First-principles data

According to DFT-LDA, substitutional barium on the cesium site in Cs<sub>2</sub>AgAuTe<sub>2</sub> in P-6m2, hexagonal (1/8 substitution) has a calculated gap between filled and empty levels of 0.000 eV.